Computed values

Q: What does r2SCAN give for near-interface O vacancy in HfO2/GaAs(110) (3.2 Å into the amorphous HfO2 from interface 1, the upper (110) face of GaAs against HfO2, at a site bonded to 4 Hf, Fermi level at the VBM of GaAs, against O2 molecules) (remark: one site in one model; a lower structure may be missing; not checked against measurements)?
A: The defect formation energy in charge state +2 is 6.19 eV.

Task: estimate the ωB97M-V//ωB97X-D3(BJ) result for the gas-phase dissociative ionization e⁻ + Cr(CO)4(NCMe) → Cr(CO)4 + MeCN⁺ + 2 e⁻ (NCMe: acetonitrile) (remark: not checked against measurements).
Answer: reaction threshold energy from thermochemistry at 0 K 13.16 eV

Task: estimate the r2SCAN result for an O atom (bonded to 3 Ga at 1.84 to 1.86 Å) (the higher in coupling of 2 such) in amorphous Ga-Zn mixed oxide with a molar Ga-to-Zn ratio of 5:1 (quenched, defect-free, sample ID 6) (remark: such values missed their lab check; a learned potential made the glass).
Answer: C_Q (e²qQ/h) of ¹⁷O 6.12 MHz and asymmetry ηQ of the quadrupole coupling tensor 0.35

Task: estimate the DD-RSH-CAM + a hydrogenic model with r2SCAN's band mass result for substitutional Be on the Al site in GaAlSb2 (#115) (ordered phase of the alloy) (remark: spin-orbit coupling matters here, and is left out; this method missed its lab check).
Answer: (0/−1) defect level above the top of the valence band 0.02 eV and (0/−1) defect level below the bottom of the conduction band 1.14 eV